Crystal; Symmetry; Functional; States at the Fermi level per eV per atom of its element (Cr 3d); States at the Fermi level per eV per atom of its element (Ni 3d); States at the Fermi level per eV per atom of its element (B 2p)
CrNiB; C2/m; r²SCAN; 0.64; 0.46; 0.12